Calculated properties

r2SCAN meta-GGA gives Sr2Mg2Ge3 (Cmcm) a calculated band-gap energy of 0.00 eV.
r2SCAN meta-GGA predicts that CaV2O6 (1 0 1) (Pmn21) (remark: may be polar) has a surface formation energy of 1.77 J m-2.
r²SCAN+rVV10 predicts that CdZnInOF5 (Cmmm) has an atomic volume of 13.2 A^3/atom.
Experimentally, SnP (I4mm) has a density of 5.68 g/cm³ (GeP type, tetragonal, high-pressure phase quenched to ambient, powder X-ray diffraction). r2SCAN meta-GGA predicts that SnP (I4mm) has a density of 5.55 g cm⁻³, an energy relative to competing phases of 41 meV/atom, an atomization energy per atom of 3.33 eV per atom and a Fermi-level density of states of 0.24 per eV per atom.
r²SCAN+rVV10 predicts that NaYZn2Te4 (P-3m1) has a net magnetization of 0.00 μB per atom.
HSE06 with spin-orbit coupling where it matters, at 300 K predicts that zinc-blende InP (F-43m) has an n-type DOS effective mass m_d* at the HSE06 level of 0.09 m₀.
strained cells' levels (r²SCAN, without spin-orbit coupling) predicts that CdSbP (P41212) (temperature: 600, bands: hse06, carriers: electrons, doping: 19) has a CBM deformation potential E_def of 1.1 eV.
isotropic Eliashberg theory in r²SCAN gives NaC6 (P6/mmm) (spin-orbit: if heavy) a superconducting T_c within the isotropic approximation to Eliashberg theory of 24.5 K.
AMSET (r²SCAN's bands fitted to HSE06's, with spin-orbit coupling) predicts that delafossite CuRhO2 (temperature: 600, bands: hse06, carriers: holes, doping: 21) has a S (p-type, 10²¹ cm⁻³, 600 K, AMSET) of 241 μV/K, a doping-optimised p-type AMSET power factor along the most favourable axis at 600 K of 101.5 μW/(cm K²) and a p-type power factor anisotropy at 600 K (AMSET, best-axis peak over worst-axis value at the same doping) of 6.9.
r²SCAN+rVV10 gives the (201) surface of BaPt3Zn2 (Cmmm) a surface formation energy of 1.28 J m-2.
r2SCAN meta-GGA predicts that TaMoCN (Cm) has an enthalpy of formation of -0.70 eV per atom.
r2SCAN meta-GGA predicts that Zn3BeSe4 (P-4m2) has an enthalpy of formation of -0.85 eV per atom.